Calculated properties

MoS3 (molybdenum(VI) sulfide) (Cm)
functional: r2SCAN+rVV10
theoretical band gap: 1.4 eV